Computed values

When the reaction SnH4(g) → SnH3* + H* (dissociative adsorption; SnH3 goes to the Ge atom and H to the Si atom) at the two atoms of one dimer (bare Si and bare Ge) on 2×1 reconstruction of the clean Si(001) surface (2.36 nm² cell) is calculated with RPBE//r2SCAN+rVV10 (remark: not checked against measurements), the adsorption energy before reaction (negative if bound) is -0.23 eV and the energy change on going from the separated reactants to the product is -1.60 eV.

We ran rev-vdW-DF2//r2SCAN+rVV10 on the etch step (*Si)SiI3 + I(g) → *Si• + SiI4(g) (I• breaking the last Si-Si back bond) on Si(111) terminated with one H per outermost Si atom (1.15 nm² cell) (remark: not checked against measurements; without the halogen atom's spin-orbit coupling) and found that its adsorption energy before reaction (negative if bound) is -0.71 eV and its reaction energy from the separated reactants to the separated products is -0.22 eV.

We ran r2SCAN+rVV10 on the reaction O-H* + SiHCl3 → O-SiHCl2* + HCl (first ligand exchange) on OH-covered a-SiO2 with 4.1 OH nm⁻² (1.45 nm² cell) (remark: not checked against measurements; one patch of a glass that a learned potential made) and found that its adsorption energy before reaction (negative if bound) is -0.63 eV, its reaction energy from separated reactants to separated products is -0.26 eV, its reaction energy at the most stable site found, from separated reactants to separated products is -0.56 eV, its energy change from separated reactants to products still adsorbed on the surface is -0.65 eV and its desorption energy of the gaseous product is 0.39 eV.

When the reaction SiH4(g) → SiH3* + H* (dissociative adsorption) at the two atoms of one dimer (bare Ge and bare Ge) on otherwise Cl-covered Ge(001)-2×1 (2.56 nm² cell) is calculated with HSE06-D3(BJ)//r2SCAN+rVV10 with a ωB97M-V cluster correction (remark: not checked against measurements; the adsorbed state is at another site), the adsorption energy before reaction (negative if bound) is -0.76 eV.